Simulation summary

Compound	System	Theory	Remark	Mean strain-clamped static permittivity, electronic plus ionic	Smallest principal component of the clamped static dielectric tensor	Median principal value of the static relative permittivity tensor, constant strain	Largest principal low-frequency dielectric constant, clamped (fixed strain)
Sn-doped t-HfO2 (P42/nmc) with 6.25% cation substitution and 3.12% of O sites vacant, the vacancies left uncompensated	cell and ions relaxed to zero stress, single Hf30Sn2O62 SQS cell	r²SCAN	the same calculation in r2SCAN+rVV10 missed its lab check; the tetragonal cell is distorted, and is tetragonal only on average; the cell is held, and may deform if free	41.8	19.8	49.6	56.0